DFT results

With r²SCAN, we obtain for monoclinic BiInSb₂Te₆ (space group #5) (C2 ordering, 54% unlike pairs) (remark: doubtful: it includes the strain energy of another functional's geometry) an energy relative to the Imm2 ordering with 67% unlike pairs of -0.605 meV per atom.